Calculated properties

At the optB88-vdW//r2SCAN+rVV10 level, the reaction [C4H9S]* + Y(MeCp)3 → MeCp* + [C4H9S]Y(MeCp)2 (Y(MeCp)3 = tris(methylcyclopentadienyl)yttrium) at a full inhibitor layer of butanethiol (bound by BuSH → C4H9S* + ½ H2; 5.6 per nm²) on clean (100) surface of TiN (1.78 nm² cell) (remark: not checked against measurements; an inhibitor lifts off the surface, over an unknown barrier; from a constrained structure, not a true saddle; the reference layer relaxed to a lower form) shows an apparent barrier (transition state vs. separated reactants) of 4.37 eV.
According to HSE06-D3(BJ)//r2SCAN+rVV10, the reaction Ru(tmm)(CO)3 → Ru(tmm)(CO)2* + CO (Ru(tmm)(CO)3 = tricarbonyl(trimethylenemethane)ruthenium) at a full inhibitor layer of (dimethylamino)trimethylsilane (bound by SiMe3(NMe2) → SiC3H9* + C2H6N*; 0.8 per nm²) on bare amorphous HfO2 (1.19 nm² cell) (remark: not checked against measurements; one patch of a glass that a learned potential made) has an apparent barrier (transition state vs. separated reactants) of 0.63 eV, a reaction barrier from the adsorbed state of 1.75 eV, a shift of the transition-state energy by the inhibitor, inhibited less uninhibited surface, each at its best site of 0.40 eV, an adsorbed-product state energy with respect to the isolated reactants of 0.11 eV and a reaction energy between isolated reactants and isolated products of 0.32 eV.